First-principles data

tetragonal RuCoCuAl in #99 / LDA (VWN) / magnetic moment per atom 0.31 μ_B/atom
cubic Ti6Cd2C in #225 / DFT-r2SCAN / magnetic moment per atom 0.37 μ_B/atom